With HISS, we obtain for the point defect Cd$_\text{Hf}$ in baddeleyite-type hafnium oxide (net spin moment: 2 μB for charge +2, 1 μB for charge +1) (remark: the same atoms are lower as another defect; the host also self-traps holes; such values missed their lab check) a vertical absorption energy for exciting a valence band electron to the defect at charge +2 of 2.18 eV.